First-principles data

| Formula | Space group | System | Theory | Remark | a_iso(¹⁷O) [MHz] | ¹⁷O anisotropic HFCC A_aniso (A∥ = A_iso + 2A_aniso) [MHz] | ¹⁷O CQ [MHz] | Voronoi atomic spin population ρ [electrons] |
|---|---|---|---|---|---|---|---|---|
| monoclinic zirconia | P2_1/c, No. 14 | substitutional niobium on the zirconium site next to substitutional yttrium on the zirconium site, charge -1, spin 1/2, about C1 symmetry, nucleus: O with 3 Zr at 2.16 to 2.27 Å and 1 Nb at 2.17 Å, 2.17 Å from the atom with the most spin | PBEsol on HSE06 geometries | - | 1.80 | -2.90 | -0.95 | 0.028 |
| monoclinic HfO2 | P21/c | Al on Hf's site next to Nb on Hf's site, charge +1, spin 1/2, about C1 symmetry, nucleus: O with 3 Hf at 2.03 to 2.16 Å, 2.76 Å from the atom with the most spin | DD-PBE0 on HSE06 geometries | a lower, rearranged state exists | -8.43 | -7.61 | 1.27 | 0.042 |